Cu$_{2}$HoO$_{4}$ (space group #15) | r2SCAN | maximal altermagnetic spin-splitting energy 0.15 eV | avg. altermagnetic splitting ΔE$_{avg}$ 0.038 eV | stabilization energy of the best altermagnetic state over the best non-altermagnetic state 2.2 meV per magnetic atom